| formula | space group | theory | modulus of rigidity (G) [GPa] | Young modulus [GPa] |
|---|---|---|---|---|
| Mo₂IrB₂ | Pnnm, no. 58 | r2SCAN | 156 | 405 |
| hafnium tritelluride | P2₁/m, no. 11 | r2SCAN+D4 | 18 | 44 |
| Bi₂MgSnO₆ | R3, no. 146 | r2SCAN+rVV10 | 48 | 124 |
| La2Ni2Zn | Immm | r2SCAN | 20 | 54 |
| YNiIn | P6̄2m, no. 189 | r2SCAN | 32 | 87 |
| Ho4Zr3O12 | P-1 | r2SCAN | 83 | 216 |
| Zr₂AlN | P6₃/mmc, no. 194 | PBEsol | 101 | 247 |
| CaAuP | P6₃/mmc, no. 194 | r2SCAN | 39 | 101 |